Calculations on substitutional Pb on the In site in bixbyite In2O3 [#206] (In site with C2 symmetry, charge state +1, free-carrier scattering neglected, defect concentration 1 × 10²⁰ cm⁻³) with HSE06 (partly with r2SCAN force constants) + T-matrix and Boltzmann transport (remark: the same calculation in r2SCAN missed its lab check on dopants that give free carriers; the defect's scattering is probably a little low) yield a decrease in the lattice contribution to the thermal conductivity at 300 K of 7.2 % and an added lattice thermal resistivity Δ(1/κL) at 300 K of 6.1 m K/kW.

With PBEsol (partly with r2SCAN force constants) + T-matrix and Boltzmann transport, we obtain for interstitial Pd in diamond cubic Si [Fd-3m] (neutral, 1e20 defects/cm³) (remark: the same calculation in r2SCAN missed its lab check; rough, as an atom is too loosely held to be harmonic) a decrease in the lattice contribution to the thermal conductivity at 300 K of 61 % and an added lattice thermal resistivity Δ(1/κL) at 300 K of 12 m K/kW.

With PBEsol (partly with r2SCAN force constants) + T-matrix and Boltzmann transport, we obtain for interstitial C in zinc-blende InP [F-43m] (neutral, 2 unpaired electrons, 1e20 defects/cm³) (remark: the same calculation in r2SCAN missed its lab check; leaves out scattering by the defect's spin or reorientation) a decrease in the lattice contribution to the thermal conductivity at 300 K of 62 % and an added lattice thermal resistivity Δ(1/κL) at 300 K of 32 m K/kW.

With HSE06 (partly with r2SCAN force constants) + T-matrix and Boltzmann transport, we obtain for substitutional Co on the Hf site in m-HfO2 (charge state -2, 3 unpaired electrons, free-carrier scattering neglected, defect concentration 1 × 10²⁰ cm⁻³, directionally averaged) (remark: the same calculation in r2SCAN missed its lab check on dopants that give free carriers; the defect's scattering is probably a little low; leaves out scattering by the defect's spin or reorientation; the host's anharmonic force constants fit less well than usual) a decrease in the lattice contribution to the thermal conductivity at 300 K of 14 % and an added lattice thermal resistivity Δ(1/κL) at 300 K of 12 m K/kW.

With PBEsol (partly with r2SCAN force constants) + T-matrix and Boltzmann transport, we obtain for a P interstitial in cubic BAs [#216] ([defect] = 1×10²⁰ cm⁻³, q = +1, ignoring scattering from mobile carriers) (remark: the same calculation in r2SCAN missed its lab check on dopants that give free carriers; from a small supercell, whose images affect the defect strongly) a decrease in the lattice contribution to the thermal conductivity at 300 K of 93 % and an added lattice thermal resistivity Δ(1/κL) at 300 K of 11 m K/kW.